Formula  Symmetry  Case  Functional  Surface formation energy [J/m²]
In2O8SnTe  Cmmm  (100) surface, 10.0-Å-thick slab  r2SCAN  2.2
Al2Au5Zn2  C2/m  (001) surface, 10.4-Å-thick slab  PBEsol  0.8